Task: estimate the PBE+D3(BJ) result for Cd2Ti2P3Cl3 [C2/m, #12] (at 4.5 GPa).
Answer: cell parameter a 16.39 Å, length of lattice vector b 3.491 Å, length of lattice vector c 6.538 Å, D_calc 4.656 g/cm³, mean nearest-neighbour (NN) spacing 2.458 Å and d_min(P–first shell) 2.359 Å

Q: What does PET-OMAD-S (machine-learned potential) give for TaNbRu2 [P4/mmm] (+0.75% biaxial strain in the (001) plane)?
A: The energy relative to the unstrained structure is 1.591 meV atom⁻¹ and the average of the two in-plane principal stresses (tension taken as positive) is 2.130 GPa.

Task: estimate the DFT (PBEsol) result for MgCdZn2S4 [Amm2, #38].
Answer: volume per atom 22.5 Å^3/atom

Task: estimate the PET-OMat-S (machine-learned potential) result for Fe3Co2Mn [Cmmm].
Answer: compression modulus 193 GPa